HSE06 gives Ga5N2As3 [R3m] a cell volume per atom of 18.0 Å^3/atom.

GFN1-xTB (tight binding) gives SnGe6Si [R3m] a cell volume per atom of 25.0 Å^3/atom.